Calculated properties

Ge3Si2C [#119], -1% (001) biaxial strain by LDA => electronic density of states near the Fermi level (within about 0.2 eV) 0.041 states/eV per atom
CdHg2Zn2Se5 [I-4m2], +1% biaxial strain in the (001) plane by CAM-B3LYP => calculated band-gap energy 3.22 eV
VAlB (vanadium aluminum boride) [#63] by LDA => electronic density of states near the Fermi level (within about 0.2 eV) 0.619 states/eV per atom
Mg-Ga compound MgGa2 [#166] by PBEsol => electronic density of states near the Fermi level (within about 0.2 eV) 0.467 states/eV per atom, mean magnitude of the group velocity on the Fermi surface 9.243 10⁵ m/s, elastic stiffness constant C11 40.31 GPa, elastic stiffness constant C12 56.80 GPa, elastic stiffness constant C13 30.76 GPa, elastic stiffness constant C33 87.89 GPa
Co5IrNi2Si4 [I-42m] by r²SCAN => ΔH_f -0.21 eV atom⁻¹
Hf4GaSi [I422] by PBEsol => bulk resistivity at room temperature 28.9 μΩ·cm
As2SO [#2] by r²SCAN+D3(BJ) => electronic density of states near the Fermi level (within about 0.4 eV) 0.095 states/eV per atom, polycrystalline shear modulus in the Voigt-Reuss-Hill approximation 13.89 GPa, VRH Young's modulus 34.20 GPa, maximum phonon frequency at Γ (simulation cell) 629.0 1/cm, Poisson's ratio (Voigt–Reuss–Hill average) 0.231
CsPb2F5 [I4/mmm], +1.6% uniaxial strain along [100], other dimensions held by r²SCAN => elastic strain energy 1.432 meV/atom, longitudinal stress in uniaxial tension (+) or compression (−) 1.469 GPa
RbKAuSb (rubidium potassium gold antimonide) [#11] by r²SCAN => electron effective mass 0.38 m₀
Ba-Pt-Zn-Ga compound BaPtZn2Ga [#107] by r²SCAN => mass density 8.275 g/cm³, average distance from each atom to its closest neighbor 2.735 angstrom, unit-cell parameter a 4.562 angstrom, c-axis lattice parameter 10.28 angstrom, mean bond length between the Ga site and its 5 nearest neighbours 2.615 angstrom
Ga2SSe2 [Imm2] by HSE06 => calculated band-gap energy 2.43 eV
Ga2AlBi3 [Pmm2] by PET-OMAD-S (machine-learned potential) (remark: metallic, and in good metals electrons carry most of the heat; the lattice part leaves out scattering by electrons, so may be too high) => lowest Γ-point phonon frequency excluding acoustic modes (imaginary reported as negative) 25.77 1/cm, κ_l,avg (300 K) 8.458 W/(m K), lattice thermal conductivity (κ_xx + κ_yy + κ_zz)/3 at 300 K with one isotope per element 8.480 W/(m K)
ordered Mg0.5Zn0.5O [#123] by HSE06 => ΔH_f -2.11 eV atom⁻¹
In2GaAl3As6 (indium gallium aluminum arsenide) [#21] by evGW@r²SCAN => calculated band-gap energy 1.84 eV
Fe-Ir compound Fe4Ir [#87], +2% uniaxial strain parallel to [110] by HSE06 => calculated band-gap energy 0.00 eV
CsSrH2F [#123], pressurized to 1 GPa by r²SCAN => dilatation ΔV/V -3.611 %